First-principles data

Task: estimate the r²SCAN result for oxygen at an interstitial site in V in Im3̄m, #229 (most stable site, O next to 6 V) (remark: run without spin, though r2SCAN would give the crystal moments).
Answer: nearest O–V separation 1.90 Å and distance from O to the nearest ideal V lattice site 1.49 Å